{"compound": "dissociative electron attachment to gas-phase NH2OH forming OH⁻ and NH2", "system": "parent molecule: hydroxylamine", "method": "PBE0-D3(BJ)//ωB97X-D3(BJ)", "remark": "not checked against measurements", "reaction threshold energy from thermochemistry at 0 K [eV]": 1.02}
{"compound": "the gas-phase dissociative ionization e⁻ + AlH2(OtBu) → AlH(OtBu)⁺ (rearranged) + H + 2 e⁻", "method": "ωB97M-V//ωB97X-D3(BJ)", "remark": "not checked against measurements", "reaction threshold energy from thermochemistry at 0 K [eV]": 10.10}
{"compound": "gas-phase dissociative ionization e⁻ + S(OMe)2 → S(OMe)⁺ + OCH3 + 2 e⁻", "method": "CCSD(T)//ωB97X-D3(BJ)", "remark": "not checked against measurements", "reaction threshold energy from thermochemistry at 0 K [eV]": 11.68}
{"compound": "the gas-phase dissociative ionization e⁻ + CoI(CO) → Co(CO) + I⁺ + 2 e⁻", "method": "ωB97M-V//ωB97X-D3(BJ)", "remark": "not checked against measurements; includes a large, rough spin-orbit shift; spin-contaminated", "reaction threshold energy from thermochemistry at 0 K [eV]": 13.79}